crystal & symmetry & theory & shear modulus of elasticity [GPa] & tensile modulus [GPa] & Poisson's ratio & volumetric mass density [g cm⁻³] & bulk modulus under hydrostatic loading [GPa] & Ranganathan–Ostoja-Starzewski anisotropy index \\
\hline
tetragonal CaLa₂GaO & P4/mmm, No. 123 & r2SCAN meta-GGA & 40.3 & 101 & 0.25 & 5.57 & 66.7 & 0.28 \\
hexagonal Cr₄ZnC₂P & P6̄m2, No. 187 & r2SCAN meta-GGA & 70.9 & 178 & 0.26 & 5.91 & 122 & 0.55 \\
rhombohedral Sr₂MnPdO₆ & R3̄, No. 148 & r2SCAN+U & 66.8 & 177 & 0.32 & 6.14 & 164 & 0.48 \\
tetragonal Sr₂PdCuN & P4/mmm, No. 123 & r2SCAN meta-GGA & 36.8 & 93.4 & 0.27 & 5.75 & 66.6 & 0.83 \\
hexagonal La₃Pd₂In₃ & P6̄2m, No. 189 & r2SCAN meta-GGA & 23.8 & 63.7 & 0.34 & 7.61 & 66.6 & 0.80 \\
monoclinic Sc₄CuAl & Cm, No. 8 & r2SCAN meta-GGA & 39.7 & 100 & 0.26 & 3.55 & 69.2 & 0.19 \\
PtAg4 & C2/m & r2SCAN meta-GGA & 36.0 & 98.8 & 0.37 & 12.4 & 126 & 1.2 \\
triclinic C₄H₁₄Cl₂N₂S₂Te & P1̄, No. 2 & r2SCAN+rVV10 & 5.7 & 14.8 & 0.30 & 1.97 & 11.5 & 0.62 \\
cubic LaYAuGa & F4̄3m, No. 216 & r2SCAN meta-GGA & 19.8 & 54.4 & 0.37 & 8.11 & 70.8 & 0.07 \\
tetragonal Au₆ZnAl & I4/mmm, No. 139 & r2SCAN meta-GGA & 16.3 & 47.2 & 0.45 & 15.9 & 145 & 15 \\
triclinic MgAuO₂ & P1̄, No. 2 & r2SCAN meta-GGA & 50.3 & 134 & 0.33 & 8.44 & 128 & 2.3 \\
hexagonal Hf₃PtAl₃Si₂ & P6̄2m, No. 189 & r2SCAN meta-GGA & 57.2 & 152 & 0.33 & 9.62 & 147 & 0.70 \\
WNi2Ir & I-4m2 & r2SCAN meta-GGA & 123 & 325 & 0.32 & 16.2 & 306 & 0.81 \\
BiInTe & Pnma & r2SCAN+rVV10 & 14.7 & 36.9 & 0.25 & 7.23 & 21.4 & 2.5 \\
tetragonal Ta₅W₄Ru & P4/mmm, No. 123 & r2SCAN meta-GGA & 93.4 & 251 & 0.34 & 17.4 & 263 & 0.15 \\
Cu2FeCrO4 & P-3m1 & r2SCAN+U & 58.4 & 157 & 0.34 & 5.54 & 158 & 2.5 \\